First-principles data

Task: estimate the r²SCAN result for SrZr(BO3)2 (space group R-3, #148).
Answer: volume 12 Å³ per atom

Q: What does HSE give for RbTlGeS3 (space group C2/m)?
A: The calculated band gap is 2.5 eV.

Q: What does r²SCAN give for the MgNi6As4(11-21) surface (space group P-6m2, #187) (NM calculation)?
A: The surface energy is 0.9 J/m².

Task: estimate the diffusion Monte Carlo on cohesion (with LDA's fixed nodes) result for Mg3Al2Se6 (space group R3, #146).
Answer: cohesive energy by diffusion Monte Carlo 3.77 eV per atom

As measured, BaO (Fm-3m) has a cohesive energy of 5.09 eV per atom.
Task: estimate the AFQMC on cohesion (with the RPA's size correction) result for rock-salt barium oxide (space group Fm-3m, #225).
Answer: cohesive energy by AFQMC 5.12 eV per atom and share of the cohesive energy that comes from correlation 40.4 %

Task: estimate the the RPA on the bulk modulus (on r2SCAN's orbitals) result for CdAl4Sb4S (space group I-4).
Answer: bulk modulus by the RPA 57.9 GPa

Task: estimate the r²SCAN result for Cs2PdH6 (space group Fm-3m, #225).
Answer: volume 20 Å³ per atom

Q: What does r²SCAN give for the Au5Tl(10-11) surface (space group P6/mmm, #191)?
A: The surface energy is 0.7 J/m².

Task: estimate the r²SCAN result for the La2Co2O3S2(105) surface (space group I4/mmm, #139).
Answer: surface energy 0.8 J/m²

Task: estimate the r2SCAN+DMFT at 600 K with a fixed double counting result for TaVC (space group P3m1).
Answer: magnetic ions' share of the states at the poorer edge of the gap by DMFT, taken as 0 if there is no gap or a wide band sets it 0.00 %

Q: What does r²SCAN give for the (110) surface of LiPdH3 (space group Pm-3m)?
A: The work function is 4.4 eV.

Task: estimate the r²SCAN result for the Ti2GaC MAX phase(10-10) surface (space group P6_3/mmc, #194).
Answer: work function 4.0 eV

Task: estimate the r²SCAN result for the (121) surface of FePd4 (space group I4/m).
Answer: surface energy 1.5 J/m²

Task: estimate the r²SCAN result for MoZnAl2 (space group I-4m2).
Answer: shear modulus 112 GPa and Young's modulus 269 GPa

Task: estimate the HSE result for ordered Cd0.8Zn0.2S (space group I-4, #82).
Answer: calculated band gap 2.3 eV

Q: What does r²SCAN give for RbBiO2 (space group C2/c, #15)?
A: The volume is 21 Å³ per atom.

Q: What does r²SCAN give for Ni6AlGe (space group P4/mmm, #123)?
A: The formation energy is -0.3 eV per atom.

Q: What does r²SCAN give for Mg2Pt3O8 (space group P6_3mc, #186)?
A: The volume is 11 Å³ per atom.

Task: estimate the PBEsol+DMFT at 600 K with J = 1 eV and a fixed double counting, paramagnetic result for Fe7Ni3 (space group P4/mmm, #123) (j: 1.0, double counting: fixed, bands: pbesol, kelvin: 600).
Answer: paramagnet's gap by DMFT 0.0 eV, paramagnet's largest lasting local moment along one axis by DMFT 2.46 μB and largest instantaneous local moment along one axis by DMFT 2.729 μB

Q: What does PBEsol+DMFT at 600 K with a fixed double counting give for Ti2Ni3Si (space group P63/mmc) (double counting: fixed, bands: pbesol, kelvin: 600)?
A: The magnetic ions' share of the states at the poorer edge of the gap by DMFT, taken as 0 if there is no gap or a wide band sets it is 0.00 %.

Q: What does HSE give for T2-MgAl2C2 (space group P-3m1, #164)?
A: The calculated least direct gap is 3.84 eV.

Task: estimate the derived from r2SCAN and from the RPA on formation and cohesion (on r2SCAN's orbitals) result for ordered Ga0.25Al0.75As (space group P-43m, #215).
Answer: excess of the RPA's formation energy over the functional's -0.02 eV per atom

Task: estimate the r²SCAN result for Ta9O21(PO4) (space group I-4, #82).
Answer: formation energy -3.0 eV per atom

Task: estimate the DFT (r2SCAN+U) result for Sr3Fe2O5 (space group Immm, #71) (start: r²SCAN+U).
Answer: band gap of the r2SCAN+U run from which G0W0 starts 1.35 eV